We ran HISS on substitutional C at the Si site near the interface between SiO2 and the polar faces of 4H-SiC (at a depth of 3.8 Å in 4H-SiC, measured from interface 2 between its C face (000-1) and SiO2) (remark: one site in one model; one charge is only metastable; its depth differs with its charge; the same calculation in HSE06 missed its lab check) and found that its transition level above valence band of 4H-SiC (+1/0) is -0.01 eV.